First-principles data

LAK on r²SCAN geometries run on InAlP2 (P-4m2) containing 1.4×10²¹ C atoms/cm³ in place of 12.5% of the Al atoms, long-range-ordered alloy, q = 0 dopant with periodic images, r2SCAN lattice of the undoped host, site point group m, no SOC (remark: not checked against measurements; another form is close in energy, and other methods may prefer it; the valence band edge is ill-defined) finished: calculated average majority-spin C p-level energy in the gap above the valence-band edge = 0.57 eV, calculated lower edge of the majority-spin C p in-gap level relative to the valence band maximum = 0.45 eV, calculated E_top of the majority-spin C p gap level − E_VBM = 0.68 eV, occupation of the in-gap majority-spin C p state = 100 %, localisation on C of the majority-spin C p defect level in the gap = 30 %